Simulation summary

- tetragonal In2SbTe (110) (P4/mmm), 9.1 Å film: r2SCAN DOS within ~0.2 eV of E_F 0.324 states/eV per atom
- monoclinic InAl3P2As2 (Cm): N12-SX calculated smallest valence-to-conduction band gap at the same k-point 2.617 eV